DFT results

formula & case & method & shortest bond from adsorbate Mo to surface Mo [Å] & Mo-F bond length within the adsorbate [Å] \\
\hline
MoF adsorbed on Mo(110) already carrying 6.2 O adatoms per square nanometre & 1.12 nm² surface supercell & rev-vdW-DF2 & 2.44 & 1.87 \\